## MFM capacitor at V = 0 (film: Pca21 Hf0.5Zr0.5O2 (001), both electrodes: TaN (111) with Ta termination), 8 cation planes thick, ordered alloy, rock-salt TaN strained to fit the film, abrupt single-domain model, polarization counted from cubic fluorite, with 1/2 O added and 1/2 H added for each outermost cation at its top interface, polarized away from the top interface
r2SCAN+rVV10 results
remark: not checked against measurements
average out-of-plane polar off-centering of cations relative to anions in the bulk: 0.29 angstrom

## shorted parallel-plate capacitor made of (0001)-oriented WZ Al0.67Sc0.33N and (111)-oriented, titanium-terminated TiN electrodes, 8 cation planes thick, ordered alloy with zigzag chains of the rarer cation, rock-salt TiN strained to fit the film, abrupt single-domain model, with Sc in place of all the outermost cations at its top interface, polarized away from the top interface
r2SCAN+rVV10 results
remark: not checked against measurements
average out-of-plane polar off-centering of cations relative to anions in the bulk: 0.50 angstrom